| Crystal | Space group | Functional | Reflectivity (450 nm) [%] | Reflectivity (550 nm) [%] | Reflectivity (633 nm) [%] | Reflectivity (650 nm) [%] |
|---|---|---|---|---|---|---|
| Y3ScRu4 | P4/mmm, #123 | r2SCAN | 36 | 43 | 43 | 43 |
| Hf2Zr2C3 | C2/m, #12 | r2SCAN | 40 | 42 | 40 | 40 |
| YRuIr2B | P4/mmm | r2SCAN | 51 | 49 | 44 | 44 |
| Y5Ru2Bi | I4/mcm, #140 | r2SCAN | 49 | 51 | 53 | 53 |
| Zr12ZnIn3 | P4/mmm, #123 | r2SCAN | 52 | 56 | 59 | 58 |
| NiPt3 | R-3m, #166 | r2SCAN | 67 | 69 | 72 | 73 |
| Ag2SF | Imma, #74 | r2SCAN | 17 | 33 | 45 | 49 |
| La2Pd4InGa3 | P-4m2 | r2SCAN | 39 | 60 | 66 | 66 |
| Sc2GeAs | Cmcm, #63 | r2SCAN | 43 | 45 | 40 | 40 |
| Pt5InGa | P4/mmm, #123 | r2SCAN | 62 | 60 | 58 | 58 |
| SrRhZn3 | C2/m, #12 | r2SCAN | 53 | 57 | 61 | 61 |
| NaCl-type ThGe | - | r2SCAN | 44 | 41 | 42 | 43 |
| MgBi2 | Cmcm | r2SCAN+rVV10 | 67 | 74 | 76 | 76 |
| Ti3NiAl2N | Fd-3m, #227 | r2SCAN | 46 | 47 | 52 | 54 |
| HfAuB | Cmcm | r2SCAN | 43 | 45 | 51 | 51 |
| AcIrZn | P63/mmc | r2SCAN | 53 | 59 | 57 | 57 |
| Ti2PtAl | F-43m, #216 | r2SCAN | 59 | 55 | 52 | 51 |
| Sc2Pd4GaAl | P-3m1 | r2SCAN | 46 | 35 | 48 | 51 |
| NiPt4Al | Cmmm | r2SCAN | 62 | 68 | 68 | 68 |
| Sc2AuAl | P4/mmm, #123 | r2SCAN | 42 | 47 | 47 | 47 |
| TiW5 | Cmmm, #65 | r2SCAN | 53 | 55 | 58 | 59 |
| Hf6ON | P-31c, #163 | r2SCAN | 49 | 49 | 47 | 47 |
| ZrTi2Ni2 | P4/mbm, #127 | r2SCAN | 53 | 55 | 60 | 61 |
| Hf2Zr3NbN6 | C2/m, #12 | r2SCAN | 74 | 83 | 86 | 86 |